formula	space group	system	method	remark	result
Nb4Sn2V	R-3m	-	r2SCAN meta-GGA	-	energy of formation -0.12 eV/atom
Al3B5N5P3	Cm	neutral vacant B site (site 1 of 5), 32-atom cell	r²SCAN+D3(BJ)	-	calculated gap between filled and empty levels 0.000 eV
InNbO4	P2/c	Cd substituting for In, 1 in 4	PET-OMat-S+D3(BJ) (machine-learned potential)	-	substitution energy 2.68 eV
Mg3O4Zn	Cm	(010) surface, 8.2 Å film	r²SCAN+D3(BJ)	-	electron affinity 2.62 eV
CdIn2O4	I41/amd	Ti substituting for Cd, 1 in 4	GAM	-	substitution energy -1.99 eV
LaY2In3	P4/mmm	-	OFR2	doubtful: it includes the strain energy of another functional's geometry	energy of formation -0.58 eV/atom
CdHgMgS4Zn	I-4	-	r2SCAN meta-GGA	-	elastic Debye temperature 247.4 K
Ga8Ir5La4Mg2Rh	I-42m	-	r2SCAN meta-GGA	-	density of states within about 0.4 eV of the Fermi level 0.656 states/eV per atom; energy of mixing from MgLa2Ir3Ga4 and MgLa2Rh3Ga4 in the P-4m2 structure 0.934 meV/atom
4H-Ge	P63/mmc	substitutional Ru (site 2 of 2), 1 in 32	vdW-DF3-opt1	doubtful: it includes the strain energy of another functional's geometry	substitution energy 1.43 eV
InIrRhZr	I-4m2	-	HSE06 hybrid DFT	-	density of states within about 0.4 eV of the Fermi level 0.205 states/eV per atom
MoNiRu2	P4/mmm	neutral antisite Mo on the Ni sublattice, 32-atom cell, from the pure elements	HSE06 hybrid DFT	doubtful: it includes the strain energy of another functional's geometry	defect formation energy 0.69 eV
Pt3Sn	P63/mmc	(10-10) surface, 9.8 Å film	r²SCAN+SOC	-	work function 4.69 eV
SnSr2Te3	C2/c	-	SOGGA	-	mean electron mass 0.19 m_e
CaCl2Cs2I2	I4/mmm	-	HSE06 hybrid DFT	-	energy of formation -2.13 eV/atom
Au3Yb5	I4/mcm	-	TM	-	density of states within about 0.4 eV of the Fermi level 0.518 states/eV per atom
Mn2GeBr6	C2/m	-	revM06	-	calculated widest gap near the Fermi level 5.521 eV; calculated gap between filled and empty levels 5.521 eV; largest spin moment on one atom 4.609 μB